DFT results

compound  symmetry  case  functional  remark  γ_surf [J/m²]  measured
Ta2NbCo3Si3  Pnma  (121) surface, no spin  r²SCAN  -  2.90  -
(110) tetragonal K2AgSbO4 surface  P4/mmm  -  r²SCAN  may be polar  1.17  -
RhAs11S12Br12  P1  (101) surface  r²SCAN+rVV10  -  0.14  -
(103) tetragonal AcCuSb2 surface  I4/mmm  -  GGA-PBEsol  -  0.86  -
scheelite-type CaMoO4  I41/a  (114) surface  r²SCAN  -  0.65  -
(331) cubic Y2AuAl surface  Fm-3m  -  r²SCAN  -  1.09  -
HfSe2I2  C2/m  (111) surface  r²SCAN+rVV10  -  0.22  -
(0001) hexagonal ScZr2TaSnC3 surface  P63mc  -  r²SCAN  -  1.77  -
(010) orthorhombic CuAl surface  Pnma  -  r²SCAN  -  1.21  -
(111) tetragonal Ti5Re3OsPd surface  P4/mmm  -  r²SCAN  -  3.03  -
(010) orthorhombic Mg8Ni15RhO24 surface  Cmm2  -  r²SCAN+U  -  1.01  -
Sb2SiO5  Cmc21  (110) surface  r²SCAN  -  0.04  -
(12-32) rhombohedral CaCO3 surface  R3m  -  r²SCAN  perhaps lowered by a distortion  0.69  CaCO3 (R-3c): surface energy 0.23 J/m² (single crystal, solid-vapour)
(11-1) monoclinic Ag4Ru4O13 surface  P2/c  -  r²SCAN  -  0.88  -
(001) tetragonal AcNi2Sb2 surface  P4mm  spin polarisation off  r²SCAN  -  0.54  -
(001) tetragonal BaLaPd4Ge2Si2 surface  P4/mmm  another cut of the same face  r²SCAN  -  0.85  -